With DFT (r2SCAN), we obtain for TiWGe2Si2 (space group F222) an electron-phonon coupling strength λ of 0.415 and an electron mean free path at room temperature of 6.120 nm.
Calculations on Cu7Zn (space group #225) with DFT (r2SCAN) yield an electron-phonon coupling strength λ of 0.158 and an electron mean free path at room temperature of 29.67 nm.
With DFT (r2SCAN), we obtain for AlIrNb6 (space group #200) (on the lattice of W6IrAl) an electron-phonon coupling strength λ of 0.700 and an electron mean free path at room temperature of 2.746 nm.
With DFT (r2SCAN), we obtain for C4Ta2TiW (space group #38) an electron-phonon coupling strength λ of 0.671 and an electron mean free path at room temperature of 3.063 nm.
Calculations on Nb3Ru (space group #223) with DFT (r2SCAN) yield an electron-phonon coupling strength λ of 0.547 and an electron mean free path at room temperature of 4.067 nm.
With DFT (r2SCAN), we obtain for CN3VW3 (space group #38) (on the lattice of NbW3CN3) an electron-phonon coupling strength λ of 0.600 and an electron mean free path at room temperature of 4.356 nm.
With DFT (r2SCAN), we obtain for HfNiSi2 (space group #31) an electron-phonon coupling strength λ of 0.320 and an electron mean free path at room temperature of 6.958 nm.
With DFT (r2SCAN), we obtain for Sc3AlO (space group Pm-3m) an electron-phonon coupling strength λ of 0.406 and an electron mean free path at room temperature of 4.546 nm.
Calculations on Al4Cu2NiRu (space group #47) with DFT (r2SCAN) yield an electron-phonon coupling strength λ of 0.336 and an electron mean free path at room temperature of 14.18 nm.
Calculations on IrNbSi2 (space group #26) with DFT (r2SCAN) yield an electron-phonon coupling strength λ of 0.361 and an electron mean free path at room temperature of 4.669 nm.
With DFT (r2SCAN), we obtain for AgMo (space group #38) an electron-phonon coupling strength λ of 0.583 and an electron mean free path at room temperature of 2.942 nm.
Calculations on Ca2MgPt2 (space group #71) with DFT (r2SCAN) yield an electron-phonon coupling strength λ of 0.218 and an electron mean free path at room temperature of 16.97 nm.